| Crystal | Symmetry | Case | Method | Remark | Result | expt. |
|---|---|---|---|---|---|---|
| CsRb3Br2I2 | I4mm | - | DFT-PBEsol | - | electron effective mass m* 0.29 m_e | - |
| corundum-type In2O3 | R-3c | Ge substituting for In, 1 in 16 | DFT-PBEsol | - | calculated widest DOS gap near the Fermi level EF 0.944 eV; calculated energy gap between occupied and unoccupied states 0.000 eV | undoped In2O3 (corundum (α), R-3c): optical gap 3.7 eV |
| InCl | - | thin (001)-oriented layer, ca. 9 Å thick, outermost indium exchanged for lithium | DFT-PBEsol | - | ionization potential 5.94 eV | - |
| TaFeSb | I-4m2 | neutral Ta-site vacancy, biaxially strained by -0.5% in the (001) plane (ordered-cell indices), supercell of 24 atoms | DFT-PBEsol | - | average outward relaxation of the first-neighbor shell around the defect 0.025 Å; largest atomic shift in the host crystal 0.026 Å | - |
| L21 NbFe2Al | - | - | DFT-PBE | - | mean atomic volume 13.0 Å³ per atom | - |
| WO3 | Cmcm | neutral W-site vacancy, W-rich case, periodic cell with 32 atoms | RPBE | doubtful: it includes the strain energy of another functional's geometry | E_f 12.70 eV | - |
| YScAlN3 (11-20) surface | P3m1 | film 8.0 angstroms in thickness | DFT-HSE06 | - | electron affinity 1.98 eV | - |
| C54 TiGe2 | Fddd | neutral O at an interstitial site, Ge-rich case, periodic cell with 36 atoms | DFT-r2SCAN | - | E_f -0.78 eV | - |
| RuCo3Ni2 (11-20) surface | P3m1 | film 6.3 angstroms in thickness | DFT-PBEsol | - | mean nearest-neighbor separation 2.377 Å; slab thickness between the outermost nuclei 5.130 Å; shortest interatomic distance 2.334 Å | - |
| Hf2SSe2Te | Cm | 2D sheet, N = 2 layers | rev-vdW-DF2 | doubtful: differences from other cells or methods may come from unequal k-meshes, smearings or other settings | electronic density of states near the Fermi level (within about 0.2 eV) 0.098 states/eV per atom | - |
| trigonal Te (0001) surface | - | film 9.9 angstroms in thickness | DFT-PBE | - | mean nearest-neighbor separation 2.817 Å; slab thickness between the outermost nuclei 7.129 Å; shortest interatomic distance 2.733 Å | - |
| GaAl2P3 | P1 | Sn substituting for Al (site 2 of 4), 1 in 8 | MACE-MPA-0 (machine-learned potential) | - | energy of substitution 1.41 eV | - |
| 1T-HfSe2 | P-3m1 | 2D sheet, N = 4 layers | DFT (LDA) | - | cleavage energy 0.24 J/m² | - |
| NiCu | Pm-3m | - | MACE-MPA-0 (machine-learned potential) | - | formation energy per atom 0.09 eV/atom | - |
| Ba2SnAs2 | Cmc21 | - | DFT-PBEsol | doubtful: the gap is so narrow that the bands may be crossed or inverted | calculated E_gap 0.11 eV | - |
| MgYRu | Cmcm | (010) surface, 9.1 Å film | DFT-PBE | - | work function Φ 3.35 eV | - |
| polar orthorhombic ZrO2 (100) surface | - | film 5.3 angstroms in thickness | DFT-PBEsol | - | electron affinity 3.60 eV | ZrO2 (phase not stated): electron affinity 2.07 eV |
| K4IBr2Cl | I4/mmm | - | DFT-PBEsol | - | mean atomic volume 31.5 Å³ per atom | - |
| NbRu2Al (110) surface | P4/mmm | film 4.3 angstroms in thickness | DFT-PBEsol | doubtful: it includes the strain energy of another functional's geometry | surface formation energy 2.46 J/m² | - |
| MnSb | - | thin (11-20)-oriented layer, ca. 8 Å thick, outermost manganese exchanged for platinum | DFT-PBE | - | work function Φ 4.85 eV | - |
| B3 MgO (110) surface | - | film 11.4 angstroms in thickness | HSE06+D3(BJ) | - | calculated E_gap 4.43 eV | bulk MgO (Fm-3m): band gap 7.8 eV (direct) |
| Ni2SbPS6 | P31m | Cu substituting for Ni, 25% Cu | DFT (LDA) | doubtful | net μ_spin per cell 0.000 μB; maximum local spin moment 0.000 μB | - |
| Al4GeO8 (001) surface | C2/m | film 7.6 angstroms in thickness | DFT-r2SCAN | - | mean nearest-neighbor separation 1.778 Å; slab thickness between the outermost nuclei 6.704 Å; shortest interatomic distance 1.714 Å | - |
| Zr2InC MAX phase (11-20) surface | - | film 5.0 angstroms in thickness | DFT-PBEsol | - | calculated E_gap 0.00 eV | - |